DFT results

ZrTiFe2Ir2In2 (P-4m2)
functional: HSE06
calculated smallest direct gap: 1.081 eV